Relaxed structures from a DFT study of acetylacetone (enol) adsorbed on Si(111), with one OH on each top Si atom

They can include metastable forms and reference structures, such as a clean host or a free molecule. Learned potentials proposed many of the starting structures, and made any amorphous part.

A slab (C5H26O11Si54), relaxed in r2SCAN+rVV10 with the first 27 atoms held:
96
Lattice="11.531 0 0 -5.7655 9.9862 0 0 0 32" pbc="T T F"
H 1.922 1.11 5
H 5.765 1.11 5
H 9.609 1.11 5
H 0 4.439 5
H 3.844 4.439 5
H 7.687 4.439 5
H -1.922 7.768 5
H 1.922 7.768 5
H 5.765 7.768 5
Si 1.922 1.11 6.495
Si 5.766 1.11 6.495
Si 9.609 1.11 6.495
Si 0 4.438 6.495
Si 3.844 4.438 6.495
Si 7.687 4.438 6.495
Si -1.922 7.767 6.495
Si 1.922 7.767 6.495
Si 5.766 7.767 6.495
Si 0 0 7.28
Si 3.844 0 7.28
Si 7.687 0 7.28
Si -1.922 3.329 7.28
Si 1.922 3.329 7.28
Si 5.766 3.329 7.28
Si -3.844 6.657 7.28
Si 0 6.657 7.28
Si 3.844 6.657 7.28
Si 3.833 0.016 9.633
Si 7.684 0.009 9.627
Si 1.929 3.332 9.643
Si 5.763 3.318 9.631
Si 9.61 3.317 9.632
Si -3.829 6.66 9.614
Si 0.004 6.653 9.62
Si 3.835 6.66 9.625
Si -5.765 9.985 9.631
Si 0.008 2.216 10.425
Si 7.685 2.221 10.442
Si -1.914 5.539 10.394
Si 1.919 5.553 10.437
Si 5.775 5.551 10.352
Si -3.844 8.87 10.416
Si -0.009 8.877 10.373
Si 3.838 8.879 10.408
Si 3.846 2.227 10.47
Si -1.919 5.537 12.739
Si 5.793 5.532 12.676
Si -0.028 8.877 12.706
Si -0.007 2.211 12.784
Si 7.675 2.2 12.81
Si 1.91 5.545 12.802
Si -3.864 8.858 12.774
Si 3.819 8.857 12.761
Si 3.842 2.227 12.855
Si 7.695 4.436 13.529
Si 3.885 4.491 13.531
Si 5.736 7.718 13.508
Si -1.929 7.755 13.517
Si 1.87 7.779 13.538
Si 1.9 1.085 13.563
Si 5.761 1.064 13.59
Si 9.61 1.077 13.553
Si -0.023 4.432 13.569
O 5.837 0.85 15.23
O 9.628 0.926 15.219
O 1.786 1.033 15.232
O 7.693 4.448 15.203
O -0.17 4.48 15.223
O 4.028 4.653 15.184
O 5.661 7.5 15.174
O -1.975 7.771 15.193
O 1.769 7.816 15.213
H 4.473 5.469 15.452
H 7.931 5.299 15.588
H -1.155 7.483 15.608
H 1.64 8.709 15.56
H 2.505 0.567 15.674
H 9.683 1.757 15.703
H 0.545 4.069 15.739
H 5.491 8.304 15.677
H 5.166 1.288 15.802
H 2.521 2.705 16.632
O 4.01 2.078 16.829
O 1.876 3.442 16.873
H 6.528 3.294 16.986
H 1.685 6.119 17.105
C 4.538 2.938 17.583
C 2.507 4.272 17.684
H 6.326 1.824 17.934
C 6.007 2.863 17.851
C 1.739 5.497 18.006
C 3.782 4.019 18.118
H 0.715 5.241 18.285
H 6.292 3.424 18.74
H 4.261 4.733 18.772
H 2.212 6.066 18.802

A slab (C5H26O11Si54), relaxed in r2SCAN+rVV10 with the first 27 atoms held:
96
Lattice="11.531 0 0 -5.7655 9.9862 0 0 0 32" pbc="T T F"
H 1.922 1.11 5
H 5.765 1.11 5
H 9.609 1.11 5
H 0 4.439 5
H 3.844 4.439 5
H 7.687 4.439 5
H -1.922 7.768 5
H 1.922 7.768 5
H 5.765 7.768 5
Si 1.922 1.11 6.495
Si 5.766 1.11 6.495
Si 9.609 1.11 6.495
Si 0 4.438 6.495
Si 3.844 4.438 6.495
Si 7.687 4.438 6.495
Si -1.922 7.767 6.495
Si 1.922 7.767 6.495
Si 5.766 7.767 6.495
Si 0 0 7.28
Si 3.844 0 7.28
Si 7.687 0 7.28
Si -1.922 3.329 7.28
Si 1.922 3.329 7.28
Si 5.766 3.329 7.28
Si -3.844 6.657 7.28
Si 0 6.657 7.28
Si 3.844 6.657 7.28
Si 0.01 0.006 9.63
Si 3.852 0.009 9.638
Si 7.678 0.006 9.634
Si 1.925 3.319 9.634
Si 5.756 3.329 9.645
Si 9.609 3.314 9.623
Si -0.002 6.664 9.614
Si 3.846 6.659 9.623
Si 7.679 6.659 9.617
Si 0.001 2.221 10.437
Si 7.685 2.226 10.434
Si -1.925 5.542 10.352
Si 1.917 5.548 10.379
Si 5.764 5.553 10.424
Si -3.831 8.873 10.403
Si -0.001 8.868 10.432
Si 3.846 8.883 10.385
Si 3.839 2.221 10.473
Si -1.929 5.519 12.677
Si 1.89 5.533 12.718
Si -3.813 8.856 12.749
Si 3.857 8.856 12.724
Si -0.002 2.203 12.802
Si 7.7 2.216 12.798
Si 5.77 5.551 12.785
Si 0.001 8.847 12.794
Si 3.836 2.204 12.86
Si 9.61 1.062 13.549
Si -0.032 4.438 13.53
Si 7.705 4.445 13.548
Si 3.817 4.47 13.517
Si -1.92 7.688 13.544
Si 1.954 7.734 13.519
Si 5.786 7.778 13.537
Si 1.893 1.063 13.592
Si 5.798 1.085 13.558
O 9.608 0.857 15.207
O 1.689 0.962 15.231
O 5.931 1.056 15.212
O -0.104 4.495 15.196
O 7.794 4.49 15.218
O 3.731 4.604 15.215
O -1.944 7.406 15.189
O 2.079 7.575 15.189
O 5.787 7.779 15.207
H -0.436 5.335 15.536
H 3.344 5.44 15.511
H 5.154 0.667 15.648
H 8.072 5.353 15.552
H 2.379 8.379 15.632
H 5.931 8.653 15.589
H 9.684 1.665 15.725
H 2.472 0.77 15.777
H -1.979 8.199 15.772
H 3.752 3.343 16.175
O 3.758 2.445 16.624
O -1.939 9.719 16.628
H 6.031 3.85 17.118
C 4.628 2.358 17.598
C -1.355 9.875 17.733
H -0.333 8.027 17.934
C 5.375 3.592 17.958
H 4.692 4.431 18.105
C 4.843 1.15 18.225
C -1.023 8.639 18.521
H -1.932 8.05 18.654
H 5.982 3.449 18.849
H 5.485 1.154 19.095
H -0.579 8.855 19.49

A slab (C5H26O11Si54), relaxed in r2SCAN+rVV10 with the first 27 atoms held:
96
Lattice="11.531 0 0 -5.7655 9.9862 0 0 0 32" pbc="T T F"
H 1.922 1.11 5
H 5.765 1.11 5
H 9.609 1.11 5
H 0 4.439 5
H 3.844 4.439 5
H 7.687 4.439 5
H -1.922 7.768 5
H 1.922 7.768 5
H 5.765 7.768 5
Si 1.922 1.11 6.495
Si 5.766 1.11 6.495
Si 9.609 1.11 6.495
Si 0 4.438 6.495
Si 3.844 4.438 6.495
Si 7.687 4.438 6.495
Si -1.922 7.767 6.495
Si 1.922 7.767 6.495
Si 5.766 7.767 6.495
Si 0 0 7.28
Si 3.844 0 7.28
Si 7.687 0 7.28
Si -1.922 3.329 7.28
Si 1.922 3.329 7.28
Si 5.766 3.329 7.28
Si -3.844 6.657 7.28
Si 0 6.657 7.28
Si 3.844 6.657 7.28
Si 0.004 0.006 9.63
Si 3.85 0.015 9.634
Si 1.925 3.319 9.631
Si 5.755 3.335 9.639
Si 9.611 3.323 9.63
Si -0.016 6.662 9.616
Si 3.853 6.661 9.63
Si 7.681 6.653 9.623
Si 1.925 9.984 9.622
Si 0.004 2.221 10.437
Si 7.68 2.216 10.394
Si -1.93 5.544 10.406
Si 1.91 5.552 10.357
Si 5.77 5.551 10.447
Si -3.834 8.873 10.389
Si 0.005 8.876 10.405
Si 3.849 8.882 10.411
Si 3.843 2.226 10.47
Si 7.686 2.203 12.737
Si 1.885 5.532 12.684
Si -3.816 8.854 12.729
Si 0.012 2.197 12.804
Si -1.935 5.525 12.756
Si 5.776 5.54 12.817
Si 0.017 8.85 12.756
Si 3.864 8.863 12.765
Si 3.848 2.221 12.856
Si 9.597 1.093 13.54
Si -0.013 4.428 13.538
Si 3.795 4.487 13.528
Si -1.9 7.737 13.533
Si 1.949 7.722 13.508
Si 1.927 1.052 13.575
Si 5.794 1.069 13.551
Si 7.704 4.399 13.572
Si 5.8 7.776 13.553
O 1.863 0.813 15.222
O 5.85 0.887 15.216
O 9.539 1.021 15.211
O 7.876 4.333 15.22
O -0.035 4.434 15.213
O 3.641 4.641 15.184
O 2.022 7.513 15.174
O -1.839 7.639 15.201
O 5.836 7.814 15.224
H 3.207 5.463 15.45
H 9.599 1.882 15.642
H -0.426 5.232 15.59
H -1.67 8.475 15.648
H 6.181 8.641 15.583
H 6.226 1.62 15.716
H 7.139 3.967 15.748
H 2.212 8.316 15.671
H 2.435 1.36 15.786
H 4.544 2.421 16.689
O 5.837 3.326 16.812
O 3.581 2.225 16.93
H 6.113 6.124 16.917
H 1.192 3.451 17.138
C 5.392 4.248 17.556
C 3.197 3.216 17.716
H 7.286 5.195 17.838
C 6.231 5.461 17.784
C 1.755 3.204 18.047
C 4.084 4.184 18.111
H 1.445 2.205 18.36
H 3.736 4.986 18.746
H 5.923 6.006 18.674
H 1.516 3.93 18.82

A slab (C5H26O11Si54), relaxed in r2SCAN+rVV10 with the first 27 atoms held:
96
Lattice="11.531 0 0 -5.7655 9.9862 0 0 0 32" pbc="T T F"
H 1.922 1.11 5
H 5.765 1.11 5
H 9.609 1.11 5
H 0 4.439 5
H 3.844 4.439 5
H 7.687 4.439 5
H -1.922 7.768 5
H 1.922 7.768 5
H 5.765 7.768 5
Si 1.922 1.11 6.495
Si 5.766 1.11 6.495
Si 9.609 1.11 6.495
Si 0 4.438 6.495
Si 3.844 4.438 6.495
Si 7.687 4.438 6.495
Si -1.922 7.767 6.495
Si 1.922 7.767 6.495
Si 5.766 7.767 6.495
Si 0 0 7.28
Si 3.844 0 7.28
Si 7.687 0 7.28
Si -1.922 3.329 7.28
Si 1.922 3.329 7.28
Si 5.766 3.329 7.28
Si -3.844 6.657 7.28
Si 0 6.657 7.28
Si 3.844 6.657 7.28
Si 7.713 0.007 9.642
Si -1.922 3.333 9.625
Si 1.922 3.341 9.616
Si 5.778 3.327 9.616
Si 0.011 6.658 9.629
Si 3.828 6.667 9.645
Si 7.68 6.662 9.63
Si -1.934 9.979 9.612
Si 5.755 9.965 9.644
Si 3.847 2.217 10.347
Si 0.008 2.213 10.371
Si 7.695 2.228 10.436
Si 5.752 5.543 10.39
Si -1.92 5.557 10.392
Si -3.843 8.875 10.443
Si 0.004 8.893 10.364
Si 1.919 5.541 10.459
Si 3.843 8.868 10.516
Si 0.033 2.196 12.705
Si 3.851 2.193 12.669
Si -1.935 5.545 12.737
Si 5.728 5.525 12.728
Si -0.001 8.9 12.693
Si 7.695 2.234 12.803
Si 1.915 5.52 12.837
Si -3.841 8.858 12.814
Si 3.848 8.849 12.931
Si 1.958 1.111 13.528
Si 5.753 1.113 13.518
Si 9.647 1.144 13.543
Si -0.047 4.39 13.524
Si 3.849 4.355 13.549
Si 7.66 4.471 13.541
Si -1.878 7.76 13.517
Si 5.812 7.695 13.617
Si 1.843 7.76 13.571
O 5.657 1.077 15.188
O 2.033 1.169 15.194
O 9.777 1.298 15.229
O 3.915 4.056 15.182
O -0.216 4.187 15.192
O 7.636 4.521 15.209
O 6.083 7.523 15.238
O -1.696 7.673 15.19
O 1.576 7.788 15.218
H 2.392 1.997 15.537
H 10.212 2.119 15.504
H 0.644 7.879 15.457
H 5.397 1.928 15.565
H -0.696 4.901 15.626
H 7.281 5.35 15.558
H -2.148 8.367 15.684
H 4.011 4.858 15.767
H 5.31 7.309 15.805
H 4.052 9.937 16.169
O 4.083 6.282 16.608
O 4.023 9.023 16.559
H 7.534 0.501 17
H 1.771 4.899 17.111
C 3.189 6.431 17.471
C 3.089 8.909 17.477
C 8.127 0.164 17.858
C 2.441 5.203 17.922
C 2.772 7.684 18.004
H 8.828 0.966 18.1
H 3.138 4.382 18.086
H 1.696 9.981 18.701
H 1.848 5.375 18.819
H 2.001 7.669 18.761

A slab (H18O9Si54), relaxed in r2SCAN+rVV10 with the first 27 atoms held:
81
Lattice="11.531 0 0 -5.7655 9.9862 0 0 0 28" pbc="T T F"
H 1.922 1.11 5
H 5.765 1.11 5
H 9.609 1.11 5
H 0 4.439 5
H 3.844 4.439 5
H 7.687 4.439 5
H -1.922 7.768 5
H 1.922 7.768 5
H 5.765 7.768 5
Si 1.922 1.11 6.495
Si 5.766 1.11 6.495
Si 9.609 1.11 6.495
Si 0 4.438 6.495
Si 3.844 4.438 6.495
Si 7.687 4.438 6.495
Si -1.922 7.767 6.495
Si 1.922 7.767 6.495
Si 5.766 7.767 6.495
Si 0 0 7.28
Si 3.844 0 7.28
Si 7.687 0 7.28
Si -1.922 3.329 7.28
Si 1.922 3.329 7.28
Si 5.766 3.329 7.28
Si -3.844 6.657 7.28
Si 0 6.657 7.28
Si 3.844 6.657 7.28
Si 3.841 0.004 9.631
Si 7.685 0 9.626
Si -1.916 3.326 9.628
Si 1.919 3.333 9.63
Si 5.764 3.329 9.625
Si -3.838 6.655 9.629
Si -0.003 6.661 9.631
Si 3.842 6.658 9.626
Si -5.759 9.983 9.629
Si 0.004 2.213 10.42
Si 3.841 2.225 10.415
Si 7.689 2.22 10.402
Si -1.918 5.542 10.421
Si 5.767 5.549 10.402
Si 1.919 5.553 10.416
Si -3.839 8.871 10.422
Si -0.002 8.882 10.417
Si 3.845 8.877 10.402
Si -0.007 2.208 12.778
Si 3.837 2.215 12.769
Si 7.688 2.196 12.75
Si -1.929 5.537 12.779
Si 1.914 5.543 12.771
Si 5.766 5.526 12.751
Si -3.849 8.867 12.781
Si -0.007 8.872 12.773
Si 3.845 8.854 12.751
Si 5.762 1.105 13.543
Si 9.604 1.075 13.535
Si 3.84 4.433 13.542
Si 7.681 4.403 13.536
Si 5.761 7.732 13.537
Si 1.919 7.761 13.543
Si 1.916 1.105 13.552
Si -0.007 4.43 13.552
Si -1.929 7.759 13.554
O 9.572 0.926 15.201
O 1.846 1.149 15.22
O 5.761 1.052 15.213
O 7.649 4.253 15.201
O 3.841 4.374 15.212
O -0.078 4.464 15.219
O 5.731 7.581 15.202
O 1.924 7.702 15.213
O -2.001 7.793 15.221
H 5.91 1.903 15.64
H 3.977 5.226 15.642
H 2.071 8.551 15.644
H 2.636 0.831 15.67
H 9.569 1.756 15.69
H 0.703 4.121 15.667
H 7.643 5.082 15.691
H -1.219 7.454 15.671
H 5.737 8.41 15.693
